{"formula": "Cu2CoAl3", "sg": "P4/mmm, tetragonal", "xc": "PBEsol", "density [g/cm³]": 5.990, "mean distance to the nearest neighbour [Å]": 2.504, "lattice constant a [Å]": 2.905, "lattice constant c [Å]": 8.770, "mean distance from the Cu site to its 14 nearest neighbours [Å]": 2.711}
{"formula": "Ti5CuNi2", "sg": "P4/mmm, tetragonal", "xc": "r2SCAN", "density [g/cm³]": 6.113, "mean distance to the nearest neighbour [Å]": 2.637, "lattice constant a [Å]": 6.122, "lattice constant c [Å]": 6.092}